Simulation summary

## IrRhSi2 (P21/m), -0.5% biaxial strain in the (010) plane
PBEsol results
E_strained − E_unstrained: 0.557 meV per atom
average of the two in-plane principal stresses (tension taken as positive): -1.460 GPa

## Al3B4P5As2 (Imm2), +1.5% equibiaxial strain in (010), other strain components zero
PET-OMAD-S+D3(BJ) (machine-learned potential) results
E_strained − E_unstrained: 6.200 meV per atom
average of the two in-plane principal stresses (tension taken as positive): 4.223 GPa

## Mn3B4 (Immm), +1% (010) biaxial strain
SevenNet-0 (machine-learned potential) results
E_strained − E_unstrained: 1.627 meV per atom
average of the two in-plane principal stresses (tension taken as positive): 3.231 GPa

## Ge3SeTe2 (Pmmn), -1% biaxial strain in the (100) plane
PBEsol results
E_strained − E_unstrained: 1.942 meV per atom
average of the two in-plane principal stresses (tension taken as positive): -1.150 GPa

## Ba3Au2Zn2P4 (P-3m1), -3% biaxial strain in the (0001) plane, other dimensions held
optPBE-vdW results
remark: doubtful
E_strained − E_unstrained: 21.28 meV per atom

## Hf4Y3LaO14 (R-3m), -0.5% (0001) biaxial strain
r2SCAN results
E_strained − E_unstrained: 0.842 meV per atom
average of the two in-plane principal stresses (tension taken as positive): -1.832 GPa

## Cs2NaLi2Br5 (P1), +3% uniaxial strain along [100]
PET-OMAD-S+D3(BJ) (machine-learned potential) results
remark: doubtful
E_strained − E_unstrained: 1.380 meV per atom
stress along the uniaxial loading direction (positive for tension): 0.475 GPa

## SnAu2Sb (P4/mmm), under uniaxial strain of +1.6% in the [110] direction
PET-MAD-S 1.6 (machine-learned potential) results
E_strained − E_unstrained: 1.896 meV per atom
stress along the uniaxial loading direction (positive for tension): 1.648 GPa